Relaxed structures from a DFT study of the reaction Al(CH3)3* → Al(CH3)2* + CH3* on Al/Ir-terminated IrAl(110) precovered with 2.9 PF3 per nm²

They can include metastable forms and reference structures, such as a clean host or a free molecule. Learned potentials proposed many of the starting structures, and made any amorphous part.

A slab (Al32F9Ir32P3), relaxed in rev-vdW-DF2 with the first 32 atoms held:
76
Lattice="10.4141 0 0 -3.4714 9.8185 0 0 0 25" pbc="T T F"
Ir 0.868 1.227 6
Al 3.471 1.227 6
Ir 6.075 1.227 6
Al 8.678 1.227 6
Al 0 3.682 6
Ir 2.603 3.682 6
Al 5.207 3.682 6
Ir 7.81 3.682 6
Ir -0.868 6.136 6
Al 1.736 6.136 6
Ir 4.339 6.136 6
Al 6.943 6.136 6
Al -1.736 8.591 6
Ir 0.868 8.591 6
Al 3.471 8.591 6
Ir 6.075 8.591 6
Al 0 0 8.126
Ir 2.603 0 8.126
Al 5.207 0 8.126
Ir 7.81 0 8.126
Ir -0.868 2.455 8.126
Al 1.736 2.455 8.126
Ir 4.339 2.455 8.126
Al 6.943 2.455 8.126
Al -1.736 4.909 8.126
Ir 0.868 4.909 8.126
Al 3.471 4.909 8.126
Ir 6.075 4.909 8.126
Ir -2.603 7.364 8.126
Al 0 7.364 8.126
Ir 2.603 7.364 8.126
Al 5.207 7.364 8.126
Ir 6.078 1.23 10.198
Ir 7.865 3.644 10.235
Ir 2.605 3.686 10.198
Al 5.217 3.696 10.248
Ir -0.868 6.132 10.196
Al 6.933 6.123 10.248
Ir 4.285 6.175 10.234
Ir 6.071 8.589 10.196
Ir 0.873 1.223 10.265
Al 3.481 1.241 10.274
Al 8.677 1.214 10.272
Al 0.013 3.684 10.273
Al 1.723 6.13 10.272
Al -1.744 8.58 10.273
Ir 0.862 8.595 10.265
Al 3.469 8.604 10.273
Ir 7.806 -0.001 12.281
Ir 4.364 2.491 12.271
Ir 0.868 4.905 12.281
Ir 6.074 4.908 12.256
Ir 7.79 7.335 12.269
Al 5.224 0.063 12.428
Al 1.789 2.492 12.428
Al -0.037 7.31 12.424
Al 6.903 9.766 12.424
Ir -0.851 2.448 12.496
Al 6.923 2.468 12.487
Al 3.49 4.896 12.487
Al 8.655 4.934 12.475
Ir 2.591 7.378 12.496
Al 5.238 7.351 12.474
Ir -0.875 9.81 12.487
P -0.968 9.672 14.65
P -0.844 2.573 14.663
P 2.711 7.425 14.662
F 0.526 2.72 15.437
F 8.825 3.768 15.383
F 4.087 7.118 15.38
F -0.45 8.365 15.378
F 2.396 8.765 15.439
F -2.371 9.725 15.383
F 3.25 0.907 15.547
F 8.955 1.407 15.521
F 1.818 6.456 15.522
